| Crystal | Symmetry | Case | Method | Remark | Result |
|---|---|---|---|---|---|
| free-standing brookite TiO2 nanosheet with (111) faces and 4 cation layers | - | indexed on a 9.2 × 5.4 × 5.1 Å cell, with 7 H2O taken up on each face per 74 Å² cell | r²SCAN+rVV10 | not checked against measurements | average net cation charge from Bader analysis in cation layer 1 from the surface, mean of both surfaces 2.34 e; average net cation charge from Bader analysis in cation layer 2 from the surface, mean of both surfaces 2.35 e |
| a P vacancy near the interface of Al2O3 on In-terminated InP(001) | - | 7.9 Å into the InP from interface 2, the lower cation-terminated (001) face of InP against Al2O3, at a site bonded to 4 In | HSE | one site in one model; a metastable level; this method missed its lab check | trap energy ET − EV for the +3/+2 transition, with respect to the InP valence band 0.49 eV; (+3/+2) charge transition level below the CBM of InP 0.83 eV; E(+3/+2) − EV, with EV of amorphous Al2O3 1.73 eV; conduction band minimum of amorphous Al2O3 minus the (+3/+2) charge transition level 3.71 eV; trap energy ET − EV for the +2/+1 transition, with respect to the InP valence band 0.16 eV; (+2/+1) charge transition level below the CBM of InP 1.16 eV |
| 4H-SiC | P63mc | interstitial N, 4H polytype, charge -1, no free-carrier scattering, 1e20 defects/cm³, 300 K, relaxation-time approximation | PBEsol (partly with r²SCAN force constants) + T-matrix and Boltzmann transport | the same calculation in r2SCAN missed its lab check on dopants that give free carriers; the defect's scattering is probably a little low; from a small supercell, whose images affect the defect strongly | upper cutoff frequency for 50% of the cumulative phonon thermal conductivity 2.6 THz; cutoff phonon mean free path for 50% accumulation of κ_lat 450 nm |
| Ta3N5 with an amorphous structure | - | reaction Ta-N + HBr → Ta-Br + H-N of one molecule with one Ta-N bond, lowest found in a search over such bonds | r²SCAN+rVV10 | this method missed its lab check on reaction energies; a learned potential made the glass; the search is unsure in glasses with a metal; the attacked bond doesn't fully break | ΔEr with respect to the isolated gas molecule and the empty glass host (exothermic if < 0) -0.63 eV |
| Ge on Hf's site near the interface of monoclinic HfO2(001) on amorphous SiO2 | - | 0.5 Å into the monoclinic HfO2 from interface 2, at a site bonded to 7 O | r²SCAN | one site in one model; a metastable level in HSE06; includes a wider rearrangement of the stack; the same calculation in HSE06 missed its lab check | +1/0 transition energy with respect to the valence-band top of monoclinic HfO2 0.04 eV |
| α-cristobalite SiO2(101) with 4.9 single silanols per nm² | - | O atom (in C8H24N4O3Ta; bonded to H and O) of the adsorbed product of the step O-Ta(NMe2)4* + O3 → O-Ta(NMe2)3(NMeCH2-OOOH)* (earlier: Ta(NMe2)5 binds at O-H and loses NMe2 as HNMe2), coverage 0.61 per nm² | HSE06 ΔSCF on r²SCAN+rVV10 geometries | not checked against measurements; the product may have lower forms; less sure, as electrons probably drifted into a level that the hole pulls down | BE(O 1s) − BE(O 1s, O bonded to O in O3 gas) -2.13 eV |
| zircon (ZrSiO4) | - | silicon-site vacancy (V_Si), charge 0, spin 1, about C1 symmetry, nucleus: O with 2 Zr at 1.97 Å, 2.44 Å from the atom with the most spin | r²SCAN on HSE06 geometries | a lower, rearranged state exists; the state is in doubt; in a test radical the isotropic part was over 25% off the all-electron value | isotropic ¹⁷O hyperfine constant A_iso -7.22 MHz; ¹⁷O dipolar hyperfine coupling T (A∥ = a_iso + 2T) -4.36 MHz |
| Nb(110) + 3.3 I/nm² (adsorbed on the bare surface) | - | reaction 1/2 I2(g) → I(surface), 0.92 nm² cell | r²SCAN+rVV10 | this method missed its lab check | mean energy of reaction for building up this coverage from zero -3.25 eV; mean ΔE_rxn from 1.1 nm⁻² up to this coverage -3.24 eV |
| clean GaAs(110) surface with an adsorbed Zn_4 cluster | - | lowest form found, unreacted with the surface | rev-vdW-DF2 | the same calculation in r2SCAN+rVV10 missed its lab check; may include a change of the surface itself; a cluster changed between flat and heaped in this method; the flat form isn't level | Eb/n relative to isolated adatoms (positive = attractive) 0.00 eV; reaction energy for cluster(N) → cluster(N−1) + isolated adatom, all adsorbed -0.03 eV; formation energy per metal atom (reference: bulk metal) 0.43 eV; Eb = (E_slab + n E_atom − E_cluster/slab)/n 0.68 eV; reaction energy for dissociation into adsorbed fragments of 2 and 2 atoms 0.20 eV |
| Cu | Fm-3m | decohesion at a (111) layer of tin atoms substituting for copper, 18.09 Sn per nm² or 1 per primitive cell of the plane, neutral cell, cut between atomic planes 2.06 Å apart, with Sn in the crystal before cleaving | r²SCAN | - | net Bader charge of tin 0.11 e; minimum Sn-Sn distance 2.527 Å |
| zinc-blende-type Zn0.67Mg0.33O alloyed with Zr, with cation-site fractions of 4.17% Zr and 4.17% compensating vacancies | - | stress-free, one quasi-random Zn28Mg16Zr2O48 cell | HSE06 on r²SCAN+rVV10 geometries | this method missed its lab check | calculated band gap Eg (counting any defect levels) 2.9 eV |
| zirconium interstitial in amorphous W4N | - | relaxed from the largest voids, mean over sites | RPBE on r²SCAN geometries | the same calculation in r2SCAN missed its lab check; a learned potential made the glass; other atoms move most in some hops; the glass settled further at some sites; single hops understate the barrier to diffusion | lowest hopping barrier (single jump) 2.27 eV; E_sol(TS) of the lowest-barrier hop, ref. bulk Zr 2.33 eV |
| In-Ga-Zn oxide (amorphous, 3:1:2 metal atomic ratio) | - | O atom (bonded to 1 In, 1 Ga and 1 Zn; 3.15 Å from the defect) at interstitial H (charge -1; as a hydroxyl; nearest metals Zn at 2.4 Å, Zn at 2.5 Å, Ga at 2.9 Å, Ga at 3.2 Å and In at 3.3 Å) | r²SCAN | not checked against measurements; a learned potential made the glass; it may ionize in a larger cell; metals trap two of the electrons, and in HSE06 such forms are almost never as stable as charge +1; includes a lasting rearrangement of the glass; without the cell's charged background, about 0.2 eV higher per unit of positive charge; with the core hole its sign may differ | initial-state contribution to the O 1s binding energy shift from the average over O atoms in the defect-free film 0.03 eV; initial-state O 1s core-level shift (CLS) from the same atom's binding energy in the pristine structure -0.10 eV |
| nonpolar orthorhombic Pbcn polymorph of HfO2 at cation fractions of 6.25% Al and 6.25% Ta | - | clamped to the polar phase's (001) plane at -2% biaxial strain, in its own lowest orientation, one quasi-random Hf28Al2Ta2O64 cell | HSE06 on r²SCAN+rVV10 geometries | not checked against measurements | calculated band gap Eg (counting any defect levels) 5.8 eV |
| the reaction Al(CH3)2(Cp)* → Al(CH3)(Cp)* + CH3* on Al/Cu-terminated η2-CuAl(001) (axes b < c < a) | - | - | harmonic transition-state theory on optB88-vdW//rev-vdW-DF2 | the same calculation in rev-vdW-DF2 missed its lab check on barriers | log10 of the forward rate constant in s⁻¹ at 200 °C 11.7; log10 of the forward rate constant in s⁻¹ at 300 °C 11.8; log10 of the forward rate constant in s⁻¹ at 400 °C 12.0; 300 °C reverse rate constant per site at unit coverages, log10(k/s⁻¹) 10.2; log10 of the fraction of gas-phase collisions with the surface that lead to reaction at 300 °C 0.0 |
| bare Co(0001) | - | O atom (in CO; bonded to C) of the adsorbed product of the step Mo(CO)6 → Mo(CO)5* + CO*, coverage 1.19 per nm² | PBEsol ΔSCF on r²SCAN+rVV10 geometries | not checked against measurements; the product may have lower forms | O 1s XPS chemical shift (work function of the adsorbate-free surface added) from O bound to C in gas-phase molybdenum hexacarbonyl -3.94 eV |
| RhSi | Pnma | randomly distributed substitutional N on Rh sites, 6.0 per 100 lattice sites, or 12% of the Rh sites | r²SCAN on PBEsol geometries | many defects may have changed form on relaxing | g(EF), electronic density of states per atom at the Fermi level 0.29 states/(eV atom) |
| the reaction SiCl3* → SiCl2* + Cl* on Ni-terminated δ-Ni2Si(100) (axes b < a < c) precovered with 13.4 Si per nm² | - | 1.05 nm² cell | r²SCAN+rVV10//rev-vdW-DF2 | not checked against measurements; the surface itself rearranges; the layer rearranges into a higher form than its reference, and a lower one may exist | ΔEr (each adsorbed species calculated separately) -1.03 eV |
| formation of HCOO* and H* from HCOOH* on the Ru(0001) slab with Cp preadsorbed at a surface density of 1.9 nm⁻² | - | 1.59 nm² cell | harmonic transition-state theory on optB88-vdW//rev-vdW-DF2 | the same calculation in rev-vdW-DF2 missed its lab check on clean surfaces' barriers | log10 of the forward rate constant in s⁻¹ at 200 °C 13.0; log10 of the forward rate constant in s⁻¹ at 300 °C 13.1; log10 of the forward rate constant in s⁻¹ at 400 °C 13.1; 300 °C reverse rate constant per site at unit coverages, log10(k/s⁻¹) 1.1 |
| C-type (bixbyite) In2O3(111) without adsorbates | - | Cl atom (in Cl3Zr; bonded to Zr, and to In of the surface; one of 2 alike) of reacted ZrCl4 (split into Cl3Zr (on In and O) and Cl (on In)), coverage 0.56 per nm² | r²SCAN ΔSCF on r²SCAN+rVV10 geometries | its lab check passed, but had no case like this; other products may be lower | EB(Cl 2p3/2) (adsorbate-free surface E_vac = 0, calibrated to one experimental line) 203.79 eV |
| 1L MoS2 covered by amorphous Al2O3 | - | Al atom (bonded to 3 O at 1.71 to 1.86 Å and 1 S at 2.23 Å; bonded to the added S; 2.1 Å into the amorphous Al2O3 from the interface) at S on O's site (charge 0; 1.0 Å into the amorphous Al2O3 from the interface) in a stack | r²SCAN ΔSCF on HSE06+D3(BJ) geometries | atoms' shifts narrowly missed their lab check; one small model of the interface; the frozen core made Al's shifts 12% off in test molecules | XPS binding-energy shift of Al 2p from the same atom's defect-free value -0.27 eV |
| reaction Ir(MeCp)(chd)* → Ir(cyclo[CH2CHCHCHCHCH])(MeCp)* + H* on Ir(211) | - | chd: 1,3-cyclohexadiene | harmonic transition-state theory on optB88-vdW//rev-vdW-DF2 | the same calculation in rev-vdW-DF2 missed its lab check on barriers; an adsorbate's ring lies on the surface, and has nearly left its metal; DFT didn't follow the whole path | log10 of the forward rate constant in s⁻¹ at 200 °C 2.0; log10 of the forward rate constant in s⁻¹ at 300 °C 3.8; log10 of the forward rate constant in s⁻¹ at 400 °C 5.1 |
| cubic Y2O3 | - | substitutional aluminum impurity at the yttrium site next to a substitutional calcium impurity at the yttrium site (Al_Y–Ca_Y), charge 0, spin 1/2, on the Y site with 6 O at a mean 2.28 Å and the Y site with 6 O at a mean 2.28 Å, about C1 symmetry, nucleus: Al with 4 O at 1.83 to 1.88 Å, part of the defect, 2.86 Å from the atom with the most spin | r²SCAN on HSE06 geometries | a lower, rearranged state exists | e²qQ/h of ²⁷Al -3.98 MHz; spin-up minus spin-down electron count in the atom's Voronoi cell -0.006 electrons |
| amorphous In-Ga oxide (In:Ga = 1:5) | - | O atom (bonded to 3 Ga; 2.79 Å from the defect) at an O vacancy holding one H (charge -1; as H on metal; the missing O was bonded to 1 In and 2 Ga; nearest metals Ga at 1.4 Å, Ga at 1.6 Å, In at 2.4 Å, Ga at 2.8 Å and Ga at 3.4 Å) | r²SCAN | such values missed their lab check; a learned potential made the glass; metals trap two of the electrons, and in HSE06 such forms are almost never as stable as charge +1 | ¹⁷O NMR quadrupolar coupling parameter C_Q 5.70 MHz; EFG tensor asymmetry 0.22 |